Computed values

rev-vdW-DF2//r2SCAN+rVV10 gives the removal of one surface atom as NO(g) on initially bare cubic TaN(100), after replacing 7.8 N per nm² by O (lateral cell area of 0.77 nm²) (remark: not checked against measurements; a rebuilt layer, which a real surface needn't reach; an upper bound; its electronic state is in doubt; the starting surface has a lower form) a removal energy (at the easiest site found, with any ligands taken from the surface) of 8.23 eV.

rev-vdW-DF2//r2SCAN+rVV10 gives the removal of one surface atom as AlO(g) on initially bare Al(110), after adsorbing 2.2 O per nm² (0.90 nm² cell) (remark: not checked against measurements; an upper bound) a removal energy (at the easiest site found, with any ligands taken from the surface) of 5.02 eV.

r2SCAN+rVV10 predicts that the removal of one surface atom as H2O(g) on initially bare α-quartz SiO2(0001), closed by siloxane bridges, after adsorbing 2.8 HBr per nm² (1.44 nm² cell) (remark: not checked against measurements; a rebuilt layer, which a real surface needn't reach; an upper bound) has a removal energy (at the easiest site found, with any ligands taken from the surface) of 2.57 eV.

RPBE//r2SCAN+rVV10 gives the removal of one surface atom as SiBr4(g) on initially bare Si0.5Ge0.5(100), with buckled dimers (p(2×2)), after adsorbing 6.5 Br per nm² (lateral cell area of 1.23 nm²) (remark: not checked against measurements; an upper bound; one random arrangement of the alloy) a removal energy (at the easiest site found, with any ligands taken from the surface) of 1.84 eV.

rev-vdW-DF2//r2SCAN+rVV10 predicts that the removal of one surface atom as H2O(g) on hydroxylated monoclinic HfO2(001), with 7.6 bridging OH per nm², after adsorbing 7.6 HF per nm² (1.05 nm² cell) (remark: not checked against measurements; a rebuilt layer, which a real surface needn't reach; an upper bound) has a removal energy (at the easiest site found, with any ligands taken from the surface) of 0.87 eV.

r2SCAN+rVV10 predicts that the removal of one surface atom as InBr3(g) on initially bare C-type (bixbyite) In₂O₃(111) after 2-for-1 substitution of Br for O at 3.4 O sites per square nanometer (lateral cell area of 1.78 nm²) (remark: not checked against measurements; a rebuilt layer, which a real surface needn't reach; an upper bound) has a removal energy (at the easiest site found, with any ligands taken from the surface) of 2.34 eV.

r2SCAN+rVV10 predicts that the removal of one surface atom as MoCl5(g) on Mo(110) surface carrying 7.2 adsorbed chlorine atoms per nm², with no termination before adsorption (lateral cell area of 0.84 nm²) (remark: not checked against measurements; an upper bound) has a removal energy (at the easiest site found, with any ligands taken from the surface) of 11.64 eV.

rev-vdW-DF2//r2SCAN+rVV10 predicts that the removal of one surface atom as YF3(g) on HF-adsorbed bixbyite Y₂O₃(111) (4.6 HF/nm², initially bare) (lateral cell area of 1.94 nm²) (remark: not checked against measurements; a rebuilt layer, which a real surface needn't reach; an upper bound) has a removal energy (at the easiest site found, with any ligands taken from the surface) of 6.52 eV.

r2SCAN+rVV10 gives the removal of one surface atom as PtH3(g) on Pt(111) surface carrying 22.5 adsorbed hydrogen atoms per nm², with no termination before adsorption (lateral cell area of 0.80 nm²) (remark: not checked against measurements; a rebuilt layer, which a real surface needn't reach; an upper bound) a removal energy (at the easiest site found, with any ligands taken from the surface) of 4.00 eV.

HSE06//r2SCAN+rVV10 predicts that the removal of one surface atom as SF4(g) on single-layer MoS₂ with 2.9 adsorbed F atoms per nm² (lateral cell area of 1.40 nm²) (remark: not checked against measurements; a rebuilt layer, which a real surface needn't reach; an upper bound) has a removal energy (at the easiest site found, with any ligands taken from the surface) of 7.17 eV.

rev-vdW-DF2//r2SCAN+rVV10 gives the removal of one surface atom as AlF3(g) on initially bare AlN(10-10), after replacing 1.1 N per nm² by 3 F each (0.93 nm² cell) (remark: not checked against measurements; an upper bound) a removal energy (at the easiest site found, with any ligands taken from the surface) of 7.66 eV.

r2SCAN+rVV10 gives the removal of one surface atom as SiF4(g) on HF/β-Si₃N₄(0001) (adsorbed amount 5.3 nm⁻², surface groups before adsorption: 6.0 F/nm² and 6.0 NH/nm²) (lateral cell area of 1.50 nm²) (remark: not checked against measurements; a rebuilt layer, which a real surface needn't reach; an upper bound) a removal energy (at the easiest site found, with any ligands taken from the surface) of 3.42 eV.

RPBE//r2SCAN+rVV10 predicts that the removal of one surface atom as AlBr3(g) on NiAl(110) slab, initially bare, with Br surface coverage of 8.7 atoms per square nanometre (lateral cell area of 0.92 nm²) (remark: not checked against measurements; an upper bound) has a removal energy (at the easiest site found, with any ligands taken from the surface) of 0.00 eV.

r2SCAN+rVV10 gives the removal of one surface atom as H2O(g) on rearranged fluorinated (-111)-oriented monoclinic ZrO₂ surface with F, after adsorption of 1.5 × 10¹⁴ HF molecules/cm² (lateral cell area of 1.33 nm²) (remark: not checked against measurements; an upper bound) a removal energy (at the easiest site found, with any ligands taken from the surface) of 2.12 eV.

HSE06//r2SCAN+rVV10 gives the removal of one surface atom as PCl3(g) on HCl/InP(110) (8.2 molecules nm⁻² adsorbed on the clean surface) (lateral cell area of 1.47 nm²) (remark: not checked against measurements; a rebuilt layer, which a real surface needn't reach; an upper bound) a removal energy (at the easiest site found, with any ligands taken from the surface) of 3.45 eV.

r2SCAN+rVV10 predicts that the removal of one surface atom as AlCl3(g) on α-Al₂O₃(0001) (initially bare) at a coverage of 2.9 HCl/nm² (lateral cell area of 1.37 nm²) (remark: not checked against measurements; an upper bound) has a removal energy (at the easiest site found, with any ligands taken from the surface) of 7.35 eV.

RPBE//r2SCAN+rVV10 predicts that the removal of one surface atom as SiH2(g) on H-saturated Si(111) (one H bonded to each top Si atom) after 5.2 H per nm² has been adsorbed (lateral cell area of 1.15 nm²) (remark: not checked against measurements; a rebuilt layer, which a real surface needn't reach; an upper bound) has a removal energy (at the easiest site found, with any ligands taken from the surface) of 2.45 eV.

RPBE//r2SCAN+rVV10 gives the removal of one surface atom as SiH4(g) on initially bare CoSi2(111), ending in a Si-Co-Si trilayer, after adsorbing 16.4 H per nm² (lateral cell area of 1.10 nm²) (remark: not checked against measurements; an upper bound) a removal energy (at the easiest site found, with any ligands taken from the surface) of 0.78 eV.

RPBE//r2SCAN+rVV10 gives the removal of one surface atom as CO2(g) on initially bare diamond(100), with symmetric dimers (2×1), after adsorbing 23.7 O per nm² (1.01 nm² cell) (remark: not checked against measurements; a rebuilt layer, which a real surface needn't reach; an upper bound; r2SCAN+rVV10's magnetism here may be an artefact) a removal energy (at the easiest site found, with any ligands taken from the surface) of 0.10 eV.

RPBE//r2SCAN+rVV10 predicts that the removal of one surface atom as ZnCl2(g) on amorphous InGaZnO₄ with 7.7 HCl nm⁻² adsorbed on the clean surface (lateral cell area of 1.16 nm²) (remark: not checked against measurements; a rebuilt layer, which a real surface needn't reach; an upper bound; one patch of a glass that a learned potential made) has a removal energy (at the easiest site found, with any ligands taken from the surface) of 0.83 eV.

rev-vdW-DF2//r2SCAN+rVV10 predicts that the removal of one surface atom as W(g) on W(110) surface carrying 10.6 adsorbed fluorine atoms per nm², with no termination before adsorption (lateral cell area of 0.85 nm²) (remark: not checked against measurements; an upper bound) has a removal energy (at the easiest site found, with any ligands taken from the surface) of 8.78 eV.

HSE06//r2SCAN+rVV10 predicts that the removal of one surface atom as MgCl2(g) on initially bare MgO(100), after replacing 5.7 O per nm² by 2 Cl each (1.41 nm² cell) (remark: not checked against measurements; a rebuilt layer, which a real surface needn't reach; an upper bound) has a removal energy (at the easiest site found, with any ligands taken from the surface) of 2.40 eV.

r2SCAN+rVV10 gives the removal of one surface atom as GeBr(g) on initially bare Ge(100), with buckled dimers (p(2×2)), after adsorbing 6.3 Br per nm² (1.28 nm² cell) (remark: not checked against measurements; an upper bound) a removal energy (at the easiest site found, with any ligands taken from the surface) of 4.80 eV.

rev-vdW-DF2//r2SCAN+rVV10 predicts that the removal of one surface atom as Ir(g) on initially bare Ir(111), after adsorbing 15.7 S per nm² (0.76 nm² cell) (remark: not checked against measurements; a rebuilt layer, which a real surface needn't reach; an upper bound) has a removal energy (at the easiest site found, with any ligands taken from the surface) of 7.77 eV.

RPBE//r2SCAN+rVV10 predicts that the removal of one surface atom as Cu(g) on initially bare Cu(111), after adsorbing 13.7 H per nm² (0.66 nm² cell) (remark: not checked against measurements; an upper bound) has a removal energy (at the easiest site found, with any ligands taken from the surface) of 3.69 eV.

RPBE//r2SCAN+rVV10 gives the removal of one surface atom as Ni(g) on Ni(111) surface carrying 9.6 adsorbed sulfur atoms per nm², with no termination before adsorption (lateral cell area of 0.62 nm²) (remark: not checked against measurements; a rebuilt layer, which a real surface needn't reach; an upper bound; its electronic state is in doubt) a removal energy (at the easiest site found, with any ligands taken from the surface) of 4.32 eV.

rev-vdW-DF2//r2SCAN+rVV10 predicts that the removal of one surface atom as NO(g) on O-exchanged, initially bare TiN(100) (5.6 N nm⁻² replaced) (lateral cell area of 0.71 nm²) (remark: not checked against measurements; an upper bound; r2SCAN+rVV10's magnetism here may be an artefact) has a removal energy (at the easiest site found, with any ligands taken from the surface) of 10.56 eV.

rev-vdW-DF2//r2SCAN+rVV10 gives the removal of one surface atom as AgBr(g) on Ag(100) surface carrying 18.1 adsorbed bromine atoms per nm², with no termination before adsorption (lateral cell area of 1.33 nm²) (remark: not checked against measurements; a rebuilt layer, which a real surface needn't reach; an upper bound) a removal energy (at the easiest site found, with any ligands taken from the surface) of 2.58 eV.